DFT results

Within HSE, the (11-20) surface of KCd2Zn2As3 [R-3m] (8.4 Å film) is found to have a γ_surf of 0.42 J/m^2.